Computed values

a mean-field microkinetic model on rev-vdW-DF2 (worse than guessing on published processes) run on thermal W ALD on W(110) with W((CH3)3CN)2(N(CH3)2)2 as the precursor and then NH3 as the co-reactant, doses: 10 Pa for 2 s then 100 Pa for 10 s, with 5 s purges (remark: this model missed its lab check; the model has no sink for the precursor's carbon, so any that stays limits growth; no growth of W, with solid C favoured; that may be false, as this functional puts deposition too far uphill) finished: net W atom uptake per ALD cycle at 100 °C = 0.00 atoms/nm²